{"compound": "subsurface interstitial B under the Si-terminated tetragonal WSi2(112) surface", "system": "1.2 B atoms/nm², most stable site 2.15 to 4.3 Å deep", "method": "rev-vdW-DF2", "remark": "this method missed its lab check on pure metals; reference state: metastable, as a structure with a displaced host atom lies lower", "energy relative to the B adatom [eV]": -0.31}